Computed values

Crystal & Symmetry & System & Functional & Remark & γ_surf [J m-2] \\
\hline
Hg2SeTe & P3m1 & (11-20) slab, 8.8 Å film & GGA-PBEsol & doubtful: it includes the strain energy of another functional's geometry & 0.12 \\
InGaAl2N4 & P3m1 & (11-20) slab, 8.1 Å film & DFT-LDA & doubtful: it includes the strain energy of another functional's geometry & 1.81 \\
ScAlCTe & R3m & (11-20) slab, 11.4 Å film & GGA-PBEsol & - & 0.66 \\
ScNbGa2Sb2 & Amm2 & (010) surface, 5.9 Å film & MACE-MPA-0 (machine-learned potential) & - & 1.00 \\